compound	space group	case	theory	result
Mg$_{2}$ScCu$_{3}$	P4/mmm	using the Mg$_{2}$ScPd$_{3}$ cell parameters	DFT-LDA	density of states N(E) averaged over approximately E$_{F}$ ± 0.2 eV 0.430 states/eV per atom
TaMoNiAl	F-43m	-	DFT (r2SCAN)	density of states N(E) averaged over approximately E$_{F}$ ± 0.2 eV 0.328 states/eV per atom; Fermi-surface average of v$_{F}$ 2.170 10⁵ m/s
BaAu$_{2}$Si$_{2}$	I4/mmm	-	DFT (r2SCAN)	density of states N(E) averaged over approximately E$_{F}$ ± 0.2 eV 0.355 states/eV per atom
RuCuIr2	Fm-3m	-	SCAN	density of states N(E) averaged over approximately E$_{F}$ ± 0.2 eV 1.462 states/eV per atom; Fermi-surface average of v$_{F}$ 2.144 10⁵ m/s; largest on-site spin moment 0.000 Bohr magnetons
Sc3PtZn3Si2	P-62m	-	DFT (r2SCAN)	density of states N(E) averaged over approximately E$_{F}$ ± 0.2 eV 0.361 states/eV per atom
Fe$_{4}$Ga$_{3}$	I4/mmm	using the Fe$_{4}$Al$_{3}$ cell parameters	DFT (r2SCAN)	density of states N(E) averaged over approximately E$_{F}$ ± 0.2 eV 0.475 states/eV per atom; near-E$_{F}$ spin polarization -32.15 %; largest on-site spin moment 2.690 Bohr magnetons
TiWPt$_{6}$	P-6m2	-	hybrid DFT (HSE06)	density of states N(E) averaged over approximately E$_{F}$ ± 0.2 eV 0.296 states/eV per atom
La$_{2}$Ir$_{2}$Ni	Immm	+1.5% (001) biaxial strain	DFT (r2SCAN)	density of states N(E) averaged over approximately E$_{F}$ ± 0.2 eV 0.464 states/eV per atom; strain energy 6.177 meV per atom; average of the two in-plane principal stresses (tension taken as positive) 3.078 GPa
Zr2Zn2GaAl	P-6m2	-	WC	density of states N(E) averaged over approximately E$_{F}$ ± 0.2 eV 0.375 states/eV per atom
Zn3Ir	I4/mmm	on the lattice of Zn3Al	DFT (r2SCAN)	density of states N(E) averaged over approximately E$_{F}$ ± 0.2 eV 0.374 states/eV per atom; Fermi-surface average of v$_{F}$ 6.964 10⁵ m/s; free-carrier plasma energy averaged over all directions 5.924 eV; ab-plane unscreened plasma frequency 5.585 eV; intraband plasma energy for polarisation parallel to the c axis 6.549 eV; direction-averaged ρλ 10.43 10⁻¹⁶ Ω m²
AgSi	P2$_{1}$/m	using the MgSi cell parameters	r2SCAN+D3(BJ)	density of states N(E) averaged over approximately E$_{F}$ ± 0.2 eV 0.199 states/eV per atom; Fermi-surface average of v$_{F}$ 9.525 10⁵ m/s
WNbMo$_{3}$	R3m	-	LAK	density of states N(E) averaged over approximately E$_{F}$ ± 0.2 eV 0.442 states/eV per atom
Ba2CoIn	R3m	-	PBEsol+SOC	density of states N(E) averaged over approximately E$_{F}$ ± 0.2 eV 1.259 states/eV per atom
Ni2Cu3	C2/m	-	hybrid DFT (HSE06)	density of states N(E) averaged over approximately E$_{F}$ ± 0.2 eV 0.330 states/eV per atom
Y$_{2}$CuPd	Fm-3m	-	vdW-DF3-opt2	density of states N(E) averaged over approximately E$_{F}$ ± 0.2 eV 0.695 states/eV per atom; Fermi-surface average of v$_{F}$ 5.170 10⁵ m/s
Ga3B2Bi5	I-4m2	-	DFT (r2SCAN)	density of states N(E) averaged over approximately E$_{F}$ ± 0.2 eV 0.109 states/eV per atom